compound  space group  theory  density [g/cm³]  mean distance to the nearest neighbour [Å]  lattice constant a [Å]  lattice constant b [Å]  lattice constant c [Å]  mean distance from Si to its 4 nearest neighbours [Å]
SnSiGeO6  P1  PBE  3.823  1.715  4.997  5.279  5.848  1.642